| Compound | System | Theory | Remark | Result |
|---|---|---|---|---|
| substrate-free ZrO2 film 6 cation layers thick, cut parallel to the (100) plane of the antipolar Pbca crystal | planes indexed using lattice constants 10.1, 5.3, 5.1 Å, after adsorption of 2 NH3 on each face of the 27 Å² cell | HSE06 on r2SCAN+rVV10 geometries | not checked against measurements; the lowest empty level may be a vacuum state; sensitive to the arrangement of H; the k-mesh can miss a band edge | electron affinity referenced to the mean vacuum level of the two surfaces 0.58 eV; computed E_g (counting any surface states) 4.74 eV |
| unsupported 6-cation-layer HfO2 (001) slab cleaved from the monoclinic P21/c phase | 2-by-1 cell, both faces clean | one-shot HSE06 on r2SCAN+rVV10 orbitals and geometries | not checked against measurements; the k-mesh can miss a band edge | bulk-referenced electron affinity (average of the two surfaces) 2.76 eV |
| a free-standing (101) film of 8 cation layers cut from polar orthorhombic (Pca21) Hf0.5Zr0.5O2 | polar axis c, Hf and Zr in alternate planes, with 2 H2O taken up on each face and 1 × (H⁺ taken off on the positive face and H⁺ added on the negative face) per 37 Å² cell | one-shot HSE06 on r2SCAN+rVV10 orbitals and geometries | not checked against measurements; sensitive to the arrangement of H; the k-mesh can miss a band edge | electron affinity (EA) based on the bulk conduction band edge, on the face with positive polarisation charge 1.81 eV; EA (bulk band edge, negative polar face) 0.54 eV |
| 3-cation-layer brookite TiO2(210) slab in vacuum | hkl relative to a 9.2 Å × 5.4 Å × 5.1 Å cell, unpassivated | r2SCAN+rVV10 | not checked against measurements; the k-mesh can miss a band edge | bulk-referenced electron affinity (average of the two surfaces) 4.80 eV |